Computed values

Task: estimate the HSE06 hybrid DFT result for Hf3Th7O20 (space group P1).
Answer: theoretical direct gap E_g^dir 6.43 eV

Task: estimate the r2SCAN meta-GGA result for Sc2CoSrS6 (space group C2/m).
Answer: net magnetization 0.00 Bohr magnetons per atom

Task: estimate the r2SCAN meta-GGA result for WSc (space group P4/nmm).
Answer: ρ_calc 9.35 g/cm3, energy above the convex hull of competing phases 60 meV per atom, cohesive energy (E_coh) 5.94 eV atom⁻¹ and electronic DOS g(E_F) 0.62 per eV per atom

Task: estimate the HSE06 hybrid DFT result for S (space group Pa-3).
Answer: theoretical direct gap E_g^dir 3.35 eV

Task: estimate the r2SCAN meta-GGA result for Zr3TiN4 (space group R-3m).
Answer: G-modulus 164 GPa and modulus of elasticity 408 GPa

Q: What does r²SCAN, with a whole hole give for Ta17CrN9 (space group Cm) (element: N, hole: whole) (remark: may be 1 to 2 eV off in a magnet with no gap)?
A: The first inflection point of the N K-edge with a full core hole is 398.4 eV, the position of the lowest-energy peak in the nitrogen K-edge X-ray absorption spectrum calculated with a full 1s core hole is 402.5 eV and the position of the most intense feature in the nitrogen K-edge spectrum calculated with a full 1s hole is 402.5 eV.

Task: estimate the r²SCAN+rVV10 result for GaSiSb (space group P-42m).
Answer: formation energy per atom -0.07 eV atom⁻¹

Q: What does r²SCAN+rVV10 give for Cr3BS6 (space group Pnma)?
A: The ρ_calc is 3.67 g/cm3 and the cohesive energy (E_coh) is 4.50 eV atom⁻¹.

Task: estimate the r2SCAN meta-GGA result for V4Mn5Mg7O16 (space group P-4m2).
Answer: G-modulus 96 GPa and modulus of elasticity 242 GPa

Task: estimate the r2SCAN meta-GGA result for Mn8Si (space group Fmm2).
Answer: net magnetization 0.59 Bohr magnetons per atom

Q: What does r2SCAN meta-GGA give for a beta-Nb2C(10-11) slab?
A: The E_vac − E_F is 3.09 eV.

Q: What does r2SCAN meta-GGA give for NbIn5Al (space group P2/m)?
A: The V/N is 23.4 Å³ per atom.

Task: estimate the r2SCAN meta-GGA result for BaSr5Zr6B12O36 (space group C2).
Answer: formation energy per atom -3.17 eV atom⁻¹

Task: estimate the r2SCAN meta-GGA result for VCrOI2 (space group P42/mmc).
Answer: bulk modulus B 25 GPa

Task: estimate the r2SCAN meta-GGA result for beta-berlinite (AlPO4).
Answer: ρ_calc 2.37 g/cm3, energy above the convex hull of competing phases 14 meV per atom and cohesive energy (E_coh) 5.90 eV atom⁻¹
Measurements on AlPO4 (berlinite, P3121) find a density of 2.56 g/cm³.

Q: What does r²SCAN+rVV10 give for WMnSiS6 (space group P21/c)?
A: The theoretical electronic band gap is 0.22 eV.